{"formula": "Zn5SSe2Te2", "sg": "R3m", "case": "+1.2% uniaxial deformation along [11-20]", "xc": "DFT (PBE)", "energy relative to the unstrained cell [meV/atom]": 0.671, "uniaxial stress, positive in tension [GPa]": 0.784}